First-principles data

Q: What does rev-vdW-DF2 on r²SCAN+rVV10 geometries give for the reaction Si-O + HCl → Si-Cl + H-O of one molecule with one Si-O bond in porous organosilicate glass (SiCOH) with two methyl groups to three Si (modelled as Si27C18O45H54) (at one 1.61 Å bond picked as typical, with the attacked Si bonded to 4 O, and the leaving O to 2 Si at an angle of 149° to the bond) (remark: not checked against measurements; the glass is a bond-switching model)?
A: The relative energy ΔE of the reactant complex (free gas + empty glass = 0) is -0.39 eV.

Task: estimate the r²SCAN+rVV10 result for the reaction Ti-O + HF → Ti-F + H-O of one molecule with one Ti-O bond in non-crystalline TiO₂ (for cleavage of one 1.88 Å bond selected for a low transition-state energy, where the attacked Ti has 6 O neighbors and the departing O has 3 Ti neighbors, with angles of 94° and 131° to the bond at that O) (remark: not checked against measurements; a learned potential made the glass; the search is unsure in glasses with a metal).
Answer: relative energy ΔE of the reactant complex (free gas + empty glass = 0) -0.40 eV

Task: estimate the r²SCAN on r²SCAN+rVV10 geometries result for the reaction Si-C + H2O → Si-OH + H-C of one molecule with one Si-C bond in amorphous SiOCN with 11% H (modelled as Si40O40N18C10H14) (at one 1.98 Å bond picked for a low transition state, with the attacked Si bonded to 3 O and 1 C, and the leaving C to 2 H and 2 Si at angles of 101°, 102° and 140° to the bond) (remark: not checked against measurements; the glass is a bond-switching model).
Answer: relative energy ΔE of the reactant complex (free gas + empty glass = 0) 0.32 eV

Task: estimate the rev-vdW-DF2 on r²SCAN+rVV10 geometries result for the reaction Zr-O + H2 → Zr-H + H-O of one molecule with one Zr-O bond in non-crystalline ZrO₂ (for cleavage of one 2.07 Å bond selected for a low transition-state energy, where the attacked Zr has 6 O neighbors and the departing O has 3 Zr neighbors, with angles of 126° and 129° to the bond at that O) (remark: not checked against measurements; a learned potential made the glass; other bonds change too; the search is unsure in glasses with a metal).
Answer: relative energy ΔE of the reactant complex (free gas + empty glass = 0) 0.55 eV

Q: What does rev-vdW-DF2 on r²SCAN+rVV10 geometries give for the reaction Si-O + HCl → Si-Cl + H-O of one molecule with one Si-O bond in a-SiO₂ (1 OH per 6 Si, Si₃₆O₇₅H₆ supercell) (attack at the Si of one SiO4 unit, 1.6 Å bond taken as typical, leaving O shared by 2 Si with a bridging angle of 150°) (remark: not checked against measurements; the glass is a bond-switching model)?
A: The relative energy ΔE of the reactant complex (free gas + empty glass = 0) is -0.40 eV.

Q: What does r²SCAN on r²SCAN+rVV10 geometries give for the reaction Al-O + CH3OH → Al-OCH3 + H-O of one molecule with one Al-O bond in non-crystalline Al₂O₃ (for cleavage of one 2.08 Å bond selected for a low transition-state energy, where the attacked Al has 5 O neighbors and the departing O has 3 Al neighbors, with angles of 88° and 125° to the bond at that O) (remark: not checked against measurements; a learned potential made the glass; other bonds change too; the search is unsure in glasses with a metal)?
A: The relative energy ΔE of the reactant complex (free gas + empty glass = 0) is 1.54 eV.

Q: What does PBE0-D3(BJ) on r²SCAN+rVV10 geometries give for the reaction Ge-O + H2 → Ge-H + H-O of one molecule with one Ge-O bond in non-crystalline GeO₂ (single reaction site chosen for low ETS and low E_product, 1.77 Å bond, first shell of attacked Ge: 4 O, of leaving O: 2 Ge, θ(Ge–O–Ge) = 114°) (remark: not checked against measurements; a learned potential made the glass)?
A: The relative energy ΔE of the reactant complex (free gas + empty glass = 0) is 0.19 eV.

Task: estimate the r²SCAN+rVV10 result for the reaction Hf-N + NH3 → Hf-NH2 + H-N of one molecule with one Hf-N bond in non-crystalline Hf₂Si₂O₅N₂ (site selected as typical, Hf–N distance 2.38 Å, first shell of 4 O and 2 N for the attacked Hf, 2 Si and 2 Hf for the leaving N, Hf–N–neighbor angles 94°, 96°, 141°) (remark: not checked against measurements; a learned potential made the glass; the search is unsure in glasses with a metal).
Answer: relative energy ΔE of the reactant complex (free gas + empty glass = 0) -0.03 eV

Task: estimate the rev-vdW-DF2 on r²SCAN+rVV10 geometries result for the reaction Si-Si + HF → Si-F + H-Si of one molecule with one Si-Si bond in hydrogenated amorphous silicon carbide (SiC:H) with 42% H (modelled as Si40C44H60) (at one 2.21 Å bond picked as typical, with the attacked Si bonded to 1 H, 2 C and 1 Si, and the leaving Si to 3 C and 1 Si at angles of 88°, 100° and 115° to the bond) (remark: not checked against measurements; the glass is a bond-switching model).
Answer: relative energy ΔE of the reactant complex (free gas + empty glass = 0) -0.35 eV

Q: What does PBE0-D3(BJ) on r²SCAN+rVV10 geometries give for the reaction Si-O + H2O → Si-OH + H-O of one molecule with one Si-O bond in non-crystalline Y₂Si₂O₇ (one typical bond, r(Si–O) = 1.66 Å, CN(attacked Si) = 4 O, CN(leaving O) = 1 Si + 2 Y, θ at O = 99°, 126° relative to the bond) (remark: not checked against measurements; a learned potential made the glass; other bonds change too; the search is unsure in glasses with a metal)?
A: The relative energy ΔE of the reactant complex (free gas + empty glass = 0) is 0.70 eV.

Task: estimate the PBE0-D3(BJ) on r²SCAN+rVV10 geometries result for the reaction La-O + NH3 → La-NH2 + H-O of one molecule with one La-O bond in non-crystalline LaAlO₃ (at one 2.37 Å bond picked for a low product, with the attacked La bonded to 6 O, and the leaving O to 4 La at angles of 96°, 115° and 138° to the bond) (remark: not checked against measurements; a learned potential made the glass; other bonds change too; the search is unsure in glasses with a metal).
Answer: relative energy ΔE of the reactant complex (free gas + empty glass = 0) -1.00 eV

Q: What does r²SCAN on r²SCAN+rVV10 geometries give for the reaction P-O + HCl → P-Cl + H-O of one molecule with one P-O bond in phosphosilicate glass (PSG) with P:Si = 1:8 (Si₃₂P₄O₇₄ model) (single representative site, bond length 1.57 Å, bond angle 134° at the leaving O, nearest neighbors 4 O for the attacked P and 1 P and 1 Si for the leaving O) (remark: not checked against measurements; the glass is a bond-switching model)?
A: The relative energy ΔE of the reactant complex (free gas + empty glass = 0) is -0.17 eV.

Q: What does rev-vdW-DF2 on r²SCAN+rVV10 geometries give for the reaction Al-N + H2O → Al-OH + H-N of one molecule with one Al-N bond in amorphous Al3O3N (at one 1.87 Å bond picked for a low transition state, with the attacked Al bonded to 3 O and 1 N, and the leaving N to 4 Al at angles of 87°, 116° and 129° to the bond) (remark: not checked against measurements; a learned potential made the glass; other bonds change too; the search is unsure in glasses with a metal)?
A: The relative energy ΔE of the reactant complex (free gas + empty glass = 0) is -0.12 eV.

Task: estimate the r²SCAN+rVV10 result for the reaction Si-N + H2 → Si-H + H-N of one molecule with one Si-N bond in amorphous Si₅₂N₅₆H₁₆ (a model of Si-rich SiN:H at 13 at.% H concentration) (at one 1.79 Å bond picked for a low product, with the attacked Si bonded to 3 N and 1 Si, and the leaving N to 3 Si at angles of 111° and 128° to the bond) (remark: not checked against measurements; the glass is a bond-switching model).
Answer: relative energy ΔE of the reactant complex (free gas + empty glass = 0) 0.16 eV

Q: What does rev-vdW-DF2 on r²SCAN+rVV10 geometries give for the reaction Zn-O + H2O → Zn-OH + H-O of one molecule with one Zn-O bond in non-crystalline Zn₂SiO₄ (at one representative 1.96 Å Zn–O bond, attacked Zn coordinated by 4 O, leaving O by 1 Si and 2 Zn at 113° and 121° to that bond) (remark: not checked against measurements; a learned potential made the glass; other bonds change too; the search is unsure in glasses with a metal)?
A: The relative energy ΔE of the reactant complex (free gas + empty glass = 0) is -0.07 eV.

Task: estimate the rev-vdW-DF2 on r²SCAN+rVV10 geometries result for the reaction Si-F + HCl → Si-Cl + HF of one molecule with one Si-F bond in fluorosilicate glass (SiOF) with 7% F (modelled as Si36F8O68) (at one 1.58 Å bond picked for a low product, with the attacked Si bonded to 1 F and 3 O, and the leaving F to 1 Si) (remark: not checked against measurements; the glass is a bond-switching model).
Answer: relative energy ΔE of the reactant complex (free gas + empty glass = 0) -0.38 eV

Task: estimate the r²SCAN+rVV10 result for the reaction Si-CH3 + H2S → Si-SH + CH4 of one molecule with one Si-CH3 bond in amorphous SiCN:H dielectric whose H atomic fraction is 39% (represented by Si₃₆N₂₂C₂₈H₅₄) (site selected as typical, Si–C distance 1.86 Å, first shell of 2 N and 2 C for the attacked Si, 3 H and 1 Si for the leaving C, Si–C–neighbor angles 110°, 111°, 112°) (remark: not checked against measurements; the glass is a bond-switching model).
Answer: relative energy ΔE of the reactant complex (free gas + empty glass = 0) -0.23 eV

Q: What does rev-vdW-DF2 on r²SCAN+rVV10 geometries give for the reaction Si-O + NH3 → Si-NH2 + H-O of one molecule with one Si-O bond in non-crystalline Al₂SiO₅ (at one 1.57 Å bond chosen for a low-energy saddle point, where the Si under attack has 4 O neighbours and the leaving O has 1 Si and 1 Al, its other bond lying at 147° to this one) (remark: not checked against measurements; a learned potential made the glass; other bonds change too; the search is unsure in glasses with a metal)?
A: The relative energy ΔE of the reactant complex (free gas + empty glass = 0) is -0.69 eV.

Q: What does rev-vdW-DF2 on r²SCAN+rVV10 geometries give for the reaction B-O + NH3 → B-NH2 + H-O of one molecule with one B-O bond in borosilicate glass with four B to 15 Si (modelled as Si30B8O72) (at one 1.37 Å bond picked for a low product, with the attacked B bonded to 3 O, and the leaving O to 2 B at an angle of 130° to the bond) (remark: not checked against measurements; the glass is a bond-switching model)?
A: The relative energy ΔE of the reactant complex (free gas + empty glass = 0) is -1.02 eV.

Task: estimate the r²SCAN+rVV10 result for the reaction Si-N + H2O → Si-OH + H-N of one molecule with one Si-N bond in amorphous Si2N2O (at one 1.87 Å bond picked for a low product, with the attacked Si bonded to 1 O and 3 N, and the leaving N to 3 Si at angles of 89° and 153° to the bond) (remark: not checked against measurements; a learned potential made the glass).
Answer: relative energy ΔE of the reactant complex (free gas + empty glass = 0) -0.51 eV

Task: estimate the r²SCAN on r²SCAN+rVV10 geometries result for the reaction Si-O + HBr → Si-Br + H-O of one molecule with one Si-O bond in OSG network (SiCOH) of composition Si₃₂C₁₆O₄₈H₃₂ whose bridging units are 25% CH₂ (attack at the Si of one SiO4 unit, 1.6 Å bond taken as typical, leaving O shared by 2 Si with a bridging angle of 158°) (remark: not checked against measurements; the glass is a bond-switching model).
Answer: relative energy ΔE of the reactant complex (free gas + empty glass = 0) -0.11 eV

Task: estimate the r²SCAN on r²SCAN+rVV10 geometries result for the reaction Si-O + NH3 → Si-NH2 + H-O of one molecule with one Si-O bond in non-crystalline SiO₂ (single reaction site chosen for low ETS and low E_product, 1.65 Å bond, first shell of attacked Si: 4 O, of leaving O: 2 Si, θ(Si–O–Si) = 157°) (remark: not checked against measurements; a learned potential made the glass).
Answer: relative energy ΔE of the reactant complex (free gas + empty glass = 0) -0.06 eV

Q: What does r²SCAN on r²SCAN+rVV10 geometries give for the reaction Si-C + NH3 → Si-NH2 + H-C of one molecule with one Si-C bond in amorphous Si₂₈B₂₄N₅₄C₈H₁₀ cell representing SiBCN with 8 at.% H (site selected as typical, Si–C distance 1.81 Å, first shell of 2 N and 2 C for the attacked Si, 2 B and 2 Si for the leaving C, Si–C–neighbor angles 81°, 104°, 132°) (remark: not checked against measurements; the glass is a bond-switching model; this glass's gap and easiest reactions may be those of defects)?
A: The relative energy ΔE of the reactant complex (free gas + empty glass = 0) is -0.47 eV.

Q: What does r²SCAN+rVV10 give for the reaction Si-O + H2O → Si-OH + H-O of one molecule with one Si-O bond in amorphous SiO_x (x = 1.5) in a supercell of composition Si₄₄O₆₆ (one reaction site chosen for its low-lying saddle point, scissile bond 1.64 Å, target Si with a first shell of 3 O and 1 Si, leaving O shared by 2 Si at an angle of 141°) (remark: not checked against measurements; the glass is a bond-switching model)?
A: The relative energy ΔE of the reactant complex (free gas + empty glass = 0) is -0.47 eV.